[DFT (r2SCAN)] Hf-Nb-Mn-Al compound Hf2NbMn8Al (P3m1, no. 156), (0001) surface: specific surface energy = 1.92 J/m2
[DFT (r2SCAN)] CuCd2InS4 (copper cadmium indium sulfide) (Cm, no. 8), (11-1) surface: specific surface energy = 0.42 J/m2
[DFT (r2SCAN)] Ta-Mo compound Ta7Mo5 (Cmmm, no. 65), (061) surface: specific surface energy = 2.81 J/m2
[DFT (r2SCAN)] (211)-oriented cubic perovskite TiBaO3 surface: specific surface energy = 0.93 J/m2
[DFT (r2SCAN)] Li-Dy-Ir compound LiDy2Ir2 (Immm, no. 71), (101) surface: specific surface energy = 1.31 J/m2
[DFT (r2SCAN)] (211)-oriented antifluorite K2O surface: specific surface energy = 0.41 J/m2
[r2SCAN+rVV10] CsHg4Ga5Se12 (P1), (01-1) surface: specific surface energy = 0.47 J/m2
[DFT (r2SCAN)] Sc4O5 (scandium oxide) (I4/m, no. 87), (130) surface: specific surface energy = 1.12 J/m2
[r2SCAN+rVV10] CdSnSb2 (I-42d), (110) surface: specific surface energy = 0.56 J/m2
[DFT (r2SCAN)] Y-Pt-In compound YPt4In4 (P63/mmc, no. 194), (10-12) surface: specific surface energy = 1.19 J/m2
[DFT (r2SCAN)] (101)-oriented L10 PdMn surface (P4/mmm, no. 123): specific surface energy = 1.58 J/m2
[DFT (r2SCAN)] LiCuTa2O6 (lithium copper tantalum oxide) (R3, no. 146), (01-12) surface (remark: may be polar): specific surface energy = 1.10 J/m2